Within DFT (r2SCAN), Ga on Zr's site in PbZrO3 (Pbam) (remark: this charge state isn't settled) is found to have a distance from the Ga atom to its nearest neighbour, O (charge +1) of 1.92 Å, a displacement of the Ga atom from the lattice site (charge +1) of 0.16 Å, a distance from the Ga atom to its nearest neighbour, O (charge -1) of 1.97 Å and a displacement of the Ga atom from the lattice site (charge -1) of 0.04 Å.